DFT results

rVV10 gives monoclinic Tl2In3Cl2Br3 (Cm, #8) (remark: doubtful: it includes the strain energy of another functional's geometry) a formation energy referenced to the C2/m phases of Tl5Cl2Br3 and In5Cl2Br3 of 0.281 meV per atom.
optB88-vdW gives monoclinic Tl3In2Cl2Br3 (Cm, #8) (remark: doubtful: the cell and its end members may not have kept one structure) a formation energy referenced to the C2/m phases of Tl5Cl2Br3 and In5Cl2Br3 of -0.437 meV per atom.